Computed values

formula	symmetry	functional	result
Eu2(CN2)F2	P-3m1	r²SCAN	CBM effective mass 0.94 m0
CrAlLi$_2$O$_4$	P2/m	r2SCAN+U	convex hull distance ΔE$_{hull}$ 7 meV/atom; mass density 3.88 g/cm^3
Tl$_3$AsO$_4$	P6$_3$	r²SCAN	CBM effective mass 0.41 m0
Hg$_2$CdO$_6$S	P$\bar{1}$	r²SCAN	average Bader volume of Hg 22.1 Å³; average Bader volume of Cd 14.3 Å³; average Bader volume of S 3.6 Å³; average Bader volume of O 14.3 Å³
PtPdCo$_2$Si$_2$	P4mm	r²SCAN	L* 75; a* value -2; b* -2; chroma in the CIE L*a*b* colour space 3
Sn$_4$SbTe$_2$Se	P2/m	r2SCAN+rVV10	average Bader volume of Sn 25.0 Å³; average Bader volume of Sb 32.7 Å³; average Bader volume of Te 36.0 Å³; average Bader volume of Se 30.2 Å³
YSrTlCl$_6$	P$\bar{3}$1c	r2SCAN+rVV10	convex hull distance ΔE$_{hull}$ 61 meV/atom; E$_{coh}$ 4.25 eV atom⁻¹; mass density 3.38 g/cm^3; ΔE$_f$ with SOC -2.393 eV atom⁻¹
AcRbCs$_2$Cl$_6$	C2/m	r2SCAN + spin-orbit coupling	VB spin splitting 0.00 meV; valence-band spin-splitting coefficient α 0.00 eV Å; spin-splitting energy ΔE (CB) 0.00 meV; conduction-band spin-splitting coefficient α 0.00 eV Å